Simulation summary

1. Si: silicon with 3 B added and 2 Si removed, in charge state −1, structure 1fcb0b: PBEsol total energy change from the initial state -1.05 eV
2. HfO2: monoclinic HfO2 with 1 F, 1 La and 1 O added, and 1 Hf removed, in charge state −2, structure fd544d: PBEsol total energy change from the initial state 0.10 eV